Calculated properties

r2SCAN on HSE06 geometries run on monoclinic hafnium(IV) oxide, Sr incorporated on the Hf sublattice complexed with Zr incorporated on the Hf sublattice, charge -1, spin 1/2, about C1 symmetry, nucleus: Hf with 7 O at 2.04 to 2.21 Å, 3.09 Å from the atom with the most spin finished: site spin magnetisation (Voronoi-cell integration) = -0.004 electrons